1. Mg3ZnO4 in P4/mmm, Al substituting for Zn, 1 in 4: GGA-PBE energy of substitution -1.44 eV
2. Li2IrGa in F-43m, Zn on the Ga site (Zn_Ga), sublattice concentration 1/8: PET-OMAD-S (machine-learned potential) energy of substitution 0.88 eV
3. FeCoPd2 in Pmmm, Mn on the Fe site (Mn_Fe), sublattice concentration 1/8: GGA-PBE energy of substitution -0.20 eV
4. ordered W0.25Mo0.75Te2 in Pm, Sb on the Te site (Sb_Te) (site 1 of 8), sublattice concentration 1/16: rev-vdW-DF2 energy of substitution 0.70 eV
5. wurtzite zinc sulfide in P63mc, Al on the Zn site (Al_Zn), sublattice concentration 1/18: GGA-PBEsol energy of substitution 1.08 eV
6. Ta6CN2 in P-31m, S on the N site (S_N), sublattice concentration 1/6: GGA-PBE energy of substitution 2.85 eV
7. ZnSiPAs in Cc, Al on the Si site (Al_Si), sublattice concentration 1/8: MACE-MPA-0 (machine-learned potential) energy of substitution -0.25 eV
8. Zr5HfCN5 in P3m1, O on the N site (O_N) (site 1 of 5), sublattice concentration 1/15: GGA-PBEsol energy of substitution -1.42 eV
9. ordered In0.2Ga0.8As in Cm, C on the As site (C_As) (site 2 of 5), sublattice concentration 1/15: vdW-DF-cx (remark: doubtful: it includes the strain energy of another functional's geometry) energy of substitution 2.31 eV
10. Sr2TiNbO6 in I4/m, K on the Sr site (K_Sr), sublattice concentration 1/6: GGA-PBEsol energy of substitution 1.61 eV
11. NaCl-type tin arsenide, Ge on the As site (Ge_As), sublattice concentration 1/16: GGA-PBE energy of substitution 0.48 eV
12. Ni in Fm-3m, Al substituting for Ni, 1 in 27: GGA-PBE energy of substitution -1.63 eV
13. Li4Zn4As3P in P-43m, Al on the Zn site (Al_Zn), sublattice concentration 1/8: GGA-PBEsol energy of substitution 0.85 eV
14. rock salt zinc oxide, Mg on the Zn site (Mg_Zn), sublattice concentration 1/16: PET-OMAD-S (machine-learned potential) energy of substitution -2.88 eV
15. ordered In0.5Ga0.5Se in R3m, Te on the Se site (Te_Se) (next to 3 In), sublattice concentration 1/14: PBE+D3(BJ) energy of substitution 0.64 eV
16. Co3NiSi8 in Pmmm, As on the Si site (As_Si) (next to 4 Co), sublattice concentration 1/16: GGA-PBE energy of substitution 0.89 eV
17. GaAlAsSb in Pmm2, Pb on the Ga site (Pb_Ga), sublattice concentration 1/8: PET-OMat-S (machine-learned potential) energy of substitution 1.08 eV
18. MoAl5 in P6322, Ga on the Al site (Ga_Al) (site 2 of 3), sublattice concentration 1/30: SCAN (remark: doubtful: it includes the strain energy of another functional's geometry) energy of substitution 0.37 eV
19. WVS4 in P-6m2, Ta substituting for W, 1 in 4: vdW-DF-C09 (remark: doubtful: it includes the strain energy of another functional's geometry) energy of substitution -0.60 eV
20. 2H-molybdenum diselenide in P63/mmc, Bi on the Mo site (Bi_Mo), sublattice concentration 1/8: rev-vdW-DF2 energy of substitution 5.10 eV
21. Zr3CN2 in P-3m1, Pb substituting for Zr (next to 6 N), 1 in 12: DFT-LDA (remark: doubtful: it includes the strain energy of another functional's geometry) energy of substitution 6.97 eV
22. AuCu3-type YPt3, Ni on the Pt site (Ni_Pt), sublattice concentration 1/24: r2SCAN meta-GGA (remark: doubtful: it includes the strain energy of another functional's geometry) energy of substitution 1.01 eV
23. CaMn2Sb2 in P-3m1, Sn on the Sb site (Sn_Sb), sublattice concentration 1/12: GGA-PBEsol (remark: doubtful: it includes the strain energy of another functional's geometry) energy of substitution 0.77 eV
24. TiMoRh3Co3 in P4mm, Ru substituting for Co (next to 4 Co, 4 Mo and 4 Rh), 1 in 12: GGA-PBE (remark: doubtful: it includes the strain energy of another functional's geometry) energy of substitution 0.10 eV